Calculated properties

| Formula | Space group | System | Method | Residual resistivity [μΩ cm] | Residual resistivity per defect concentration [μΩ cm per % of sites] |
|---|---|---|---|---|---|
| Ta | Im-3m | randomly placed Ga atoms on Ta sites, 12.0 per 100 lattice sites, atoms at rest, averaged over directions | PBEsol + Kubo-Greenwood | 61.9 | 5.2 |
| cubic NiAl | Pm-3m | randomly distributed Ru_Ni substitutional defects, 11.8 per 100 lattice sites, or 24% of the Ni sites, atoms at rest, averaged over directions | LDA + Kubo-Greenwood on PBEsol geometries | 47.0 | 4.0 |